DFT results

| Compound | Case | Theory | Remark | Result |
|---|---|---|---|---|
| an N vacancy with added 2 H near the interface of Al2O3 on Al0.25Ga0.75N(0001) | 1.5 Å into the Al0.25Ga0.75N from interface 1, the Ga face, (0001), of Al0.25Ga0.75N against Al2O3 | r²SCAN | one site in one model; not checked against measurements | total detachment energy of 2 H to free atoms at unchanged charge state 0 4.50 eV; total detachment energy of 2 H to free atoms at unchanged charge state -1 5.11 eV; total detachment energy of 2 H to free atoms at unchanged charge state -2 4.85 eV; total detachment energy of 2 H to free atoms at unchanged charge state -3 4.56 eV |
| V_In with 2 added H near the a-HfO2/a-In2O3 interface | 0.8 Å into the amorphous In2O3 from interface 1 | r²SCAN | one site in one model; includes a wider rearrangement of the stack; not checked against measurements | binding energy of 2 H relative to free atoms (positive = bound), with the Fermi level at the valence band maximum of amorphous In2O3 9.21 eV |